Computed values

Formula  Case  Functional  Remark  Energy change on moving the solute from a substitutional site in bulk Ir to the segregation site [eV]
Pt solute at the Σ5(210)[001] STGB in fcc Ir  solute swapped for an Ir atom 2.8 Å from the plane of the boundary, one per 0.83 nm² of boundary area  r2SCAN  this method missed its lab check  -0.01